Computed values

[r²SCAN] Zr2NbH6 (Immm): net moment = 0.0 μB per atom
[r2SCAN+rVV10] LaSiTe3 (R-3): shear modulus = 11 GPa, Young's modulus = 29 GPa
[r²SCAN] NbAu (P4/nmm), (102) surface plane: surface energy = 1.9 J/m²
[r2SCAN+U] CaVTeO6 (P-31c): net moment = 0.0 μB per atom
[AFQMC on cohesion (against r2SCAN)] KZnAsO4 (I-4): correction by AFQMC to the cohesive energy = 0.02 eV per atom
[r²SCAN] EuZnGe (P6_3/mmc), (11-24) surface plane: work function = 3.5 eV
[r²SCAN] LaSi (lanthanum monosilicide) (Cmcm): density = 5.37 g/cm³, energy above competing phases = -33 meV/atom, cohesive energy = 5.11 eV/atom, states at Fermi level = 0.70 per eV per atom [experimental value: LaSi (orthorhombic, Pnma): density = 5.386 g/cm³ (X-ray density)]
[r²SCAN] Ta3NiB3 (Cmcm), (130) surface, no spin: surface energy = 3.3 J/m²
[r²SCAN] FeCo (Fd-3m), (110) surface: surface energy = 2.5 J/m²
[HSE06] Sr3CaO4 (Pm-3m): theoretical least direct gap = 4.86 eV
[r2SCAN+U] SrMnSeO6 (P312): volume = 13 Å³ per atom
[r²SCAN] FeCo3Ni3 (P6_3/m): shear modulus = 102 GPa, Young's modulus = 265 GPa
[derived from the RPA on formation and cohesion (on r2SCAN's orbitals)] BaSrCeHfO6 (P-1): formation energy per O atom by the RPA = -5.84 eV
[diffusion Monte Carlo on cohesion (with LDA's fixed nodes, against r2SCAN+rVV10)] Ba4Si3Br2 (P2_1/c): correction by diffusion Monte Carlo to the cohesive energy = -0.26 eV per atom
[HSE06] RaHfO3 (Pm-3m): theoretical least direct gap = 5.25 eV
[r²SCAN] chromium gallium carbide MAX phase, treated as non-magnetic: density = 7.08 g/cm³, cohesive energy = 4.37 eV/atom, states at Fermi level = 0.693 per eV per atom [experimental value: Cr2GaC (P63/mmc): density = 6.81 g/cm³ (theoretical density from lattice parameters)]